[RPBE//r2SCAN+rVV10] a-SiO2 (1.4 free OH nm⁻²), etch step (*O)2SiF2 + Cl2(g) → (*O)SiClF2 + *OCl (Cl2 breaking the Si-O back bond; once the site has reacted with 1 HF), at the Si atom initially bonded to two F (1.58, 1.58 Å) and two O (1.59, 1.60 Å), 1.59 Å bond cleaved, 1.45 nm² surface cell (remark: not checked against measurements; one patch of a glass that a learned potential made; one site of one small amorphous model; the surface is metastable, as it has a lower form): adsorption energy before reaction (negative if bound) = 0.17 eV, reaction energy (from the separated reactants to the product) = 1.32 eV, reaction energy (from the separated reactants to the product, at the best site found) = 1.57 eV